| crystal | space group | system | method | remark | result |
|---|---|---|---|---|---|
| low-density a-InGaZnO4 (ρ = 5.24 g/cm³) | - | Zn atom (bonded to 4 O at 1.89 to 2.02 Å), pristine, quenched model 3 | LAK on r2SCAN geometries | such values missed their lab check; a learned potential made the glass | ⁶⁷Zn C_Q 22.4 MHz |
| HCl-dosed β-Si3N4(0001) with 6.0 nm⁻² NH2 and 6.0 nm⁻² NH, at HCl coverage 2.7 nm⁻² | - | A = 1.50 nm² per surface cell | HSE06//r2SCAN+rVV10 | - | vacuum potential energy step change from the unmodified surface, relative to the deep-slab potential 1.33 eV |
| bcc Mo(211) with 8.2 F atoms per nm², deposited at random and annealed | - | mean of 2 samples, 146 Å² surface cell | r2SCAN meta-GGA | not checked against measurements | share of surface-reflected electrons that conserve k∥ 0.73; fraction of electrons reflected into a different band 0.29 |
| quartz (SiO2) | P3221 | interstitial hydrogen atom complexed with a silicon monovacancy, charge -2, spin 1/2, about C1 symmetry, nucleus: O with 1 Si at 1.64 Å, with the most spin | HSE06 hybrid DFT | - | isotropic hyperfine parameter a for ¹⁷O -45.5 MHz; ¹⁷O axial hyperfine parameter b with A∥ = a + 2b -135 MHz; ¹⁷O quadrupole coupling constant -13.5 MHz; asymmetry parameter of the electric-field-gradient (EFG) tensor 0.46; ∫(ρ↑ − ρ↓) dV over the atom's Voronoi cell 0.883 electrons; local s-channel spin population (PAW-sphere projection) 0.012 electrons |
| AlN | - | interstitial hydrogen atom complexed with an aluminum monovacancy, charge -1, spin 1/2, about Cs symmetry, nucleus: N with 4 Al at 1.89 to 1.93 Å, 2.87 Å from the atom with the most spin, mean of 2 alike | HSE06 hybrid DFT | - | smallest-magnitude principal value of the ¹⁴N hyperfine tensor 1.87 MHz; ¹⁴N HFC principal value A_ii (second largest in magnitude) 1.91 MHz; largest-magnitude principal value of the ¹⁴N hyperfine tensor 8.30 MHz; core-polarization correction to the ¹⁴N Fermi-contact hyperfine coupling -1.95 MHz |
| Si | - | interstitial cadmium atom, net spin moment: 1 μB for charge +1, 0 μB for charge 0, metastable defect configuration for charge +1 | DD-r2SCAN | one charge is never the lowest (negative U); one vibration describes it poorly; such values missed their lab check | Huang–Rhys factor S for relaxation in charge state +1 from the geometry of charge state 0 19; accepting-mode phonon energy ħΩ for charge state +1, along the +1/0 configuration coordinate 9 meV; Huang–Rhys factor S for relaxation in charge state 0 from the geometry of charge state +1 50; accepting-mode phonon energy ħΩ for charge state 0, along the +1/0 configuration coordinate 12 meV; emission FWHM at 0 K for electron capture in charge state +1 0.07 eV |
| SiBrCH3 on the Si-terminated (10-12) surface of TaSi2 | - | - | r2SCAN+rVV10//rev-vdW-DF2 | the same calculation in rev-vdW-DF2 missed its lab check | ΔE_form (ref. CH4(g), SiH4(g), HBr(g), H2(g)) -1.30 eV |
| clean ruthenium (0001) surface | - | reaction C4H9S* → C4H8 + SH* at a full inhibitor layer of butanethiol (bound by BuSH → C4H9S* + ½ H2; 5.7 per nm²), slab cell with a surface area of 1.57 nm² | transition-state theory on rev-vdW-DF2//r2SCAN+rVV10 | r2SCAN+rVV10 missed its lab check on layers' densities and losses; a lower path may exist; the product isn't quite the equation's; with estimated vibrations | log10 k_r (reverse reaction, k_r in s⁻¹) at 250 °C 3.6 |